With DFT (PBEsol), we obtain for a (11-20) film of TiVC2 (about 7 Å thick (on the ordered crystal's own axes), with Ta for the outermost V) an average nearest-neighbour interatomic distance of 1.951 Å, a thickness excluding van der Waals radii of 6.207 Å and a substituent–host NN distance in the slab of 2.117 Å.
Calculations on the (101̄0) face of PdNi₅ [P3̄m1, #164] (film thickness 11.0 Å) with r2SCAN meta-GGA yield an average nearest-neighbour interatomic distance of 2.425 Å, a distance between the top and bottom atomic planes of the slab of 9.740 Å and a shortest nearest-neighbor distance of 2.370 Å.
Calculations on a thin (100)-oriented layer of Ca₄Sb₂N (thickness ≈ 10 Å, indices referred to the ordered cell, Zn substituted for the outermost Ca) with DFT (PBEsol) yield an average nearest-neighbour interatomic distance of 2.513 Å, a thickness excluding van der Waals radii of 7.544 Å and a substituent–host NN distance in the slab of 2.030 Å.
With r2SCAN meta-GGA, we obtain for the (10-10) surface of rhombohedral Ni3Se2 [R32] (6.9 Å film) an average nearest-neighbour interatomic distance of 2.262 Å, a distance between the top and bottom atomic planes of the slab of 6.010 Å and a shortest nearest-neighbor distance of 2.213 Å.